trigonal In3Ga2BSb6 (space group #156) / GGA-PBEsol / volume: 29.8 Å³ per atom
cubic CTe2 (space group #205) / r2SCAN+D3(BJ) (remark: doubtful: two programs disagree under rev-vdW-DF2) / volume: 36.0 Å³ per atom
monoclinic Cd5HgO6 (space group #12), under biaxial strain of +1.6% in the (001) plane / r2SCAN meta-GGA / volume: 13.6 Å³ per atom
triclinic CaZrSiGeO7 (space group #1), under biaxial strain of -2.4% in the (001) plane / HSE06 hybrid DFT / volume: 12.6 Å³ per atom
hexagonal WCu3Al2 (space group #194) / SevenNet-0 (machine-learned potential) / volume: 13.4 Å³ per atom
cubic ordered Sc0.25Ga0.75N (space group #215) / CHGNet 0.3.0+D3(BJ) (machine-learned potential) / volume: 12.2 Å³ per atom
HgPbMg2Te4 (space group C2/m) / SG4 / volume: 27.8 Å³ per atom
SrCaFe2O4 (space group I4/mmm) / PET-OMat-S (machine-learned potential) / volume: 13.6 Å³ per atom
PdO2F2 (space group P-1), +0.8% biaxial strain in the (100) plane / rev-vdW-DF2 / volume: 12.9 Å³ per atom
Ta5NbMo6 (space group Immm), -4.5% biaxial strain in the (100) plane / r2SCAN meta-GGA / volume: 16.0 Å³ per atom
monoclinic SnGe2SeTe2 (space group #8), +0.75% [010] uniaxial strain / PET-OMAD-S (machine-learned potential) / volume: 26.3 Å³ per atom
orthorhombic Sc5AsTe4 (space group #71) / SCAN+rVV10 / volume: 24.2 Å³ per atom
monoclinic Ag2HgSiS3Te (space group #8) / GGA-PBEsol / volume: 23.5 Å³ per atom
tetragonal SnZrO3 (space group #99), +0.5% [110] uniaxial strain / MACE-MPA-0+D3(BJ) (machine-learned potential) / volume: 14.9 Å³ per atom
MnTaSe3 (space group P21/m), at 2 GPa / r2SCAN+rVV10 (remark: doubtful: this method may have relaxed the cell to another structure than the given one) / volume: 20.1 Å³ per atom
GaAl2B2Sb5 (space group R3m), R3m order with 40% unlike pairs / PET-OMAD-S (machine-learned potential) / volume: 24.2 Å³ per atom